Calculated properties

crystal; system; method; remark; result
Pt(111) with one Pt atom 4.6 Å below the surface replaced by P; -; rev-vdW-DF2; this method missed its lab check on pure metals; substitution energy E_sub with PH3 gas minus 3/2 H2 as the P reservoir and solid Pt as the Pt reservoir -0.41 eV
hydrogen abstraction from Ru(CH3CH(CH2)CH3)F4* by the Al-terminated RuAl(100) surface to form Ru(CH3C(CH2)CH3)F4* and H*; -; RPBE//rev-vdW-DF2; -; activation energy from the adsorbed reactant 2.41 eV
TiO2 in the rutile structure with Al on 2 of the Ti sites and 1 O site left vacant in 8 formula units; lowest arrangement found, (101) film strained 50% of the way to the lattice of MoO2, space group P1; r2SCAN+rVV10; not checked against measurements; "CN_eff(Ti) 5.2; largest deviation of Ti from its ideal lattice site 0.46 Å; largest deviation of O from its ideal lattice site 0.29 Å"
gaseous SiFClBr⁻; singlet, anion of: bromochlorofluorosilyl radical; ωB97X-D3(BJ); -; "q_Hirshfeld(Si) -0.02 e; q_Hirshfeld(F) -0.28 e; q_Hirshfeld(Cl) -0.33 e; q_Hirshfeld(Br) -0.37 e"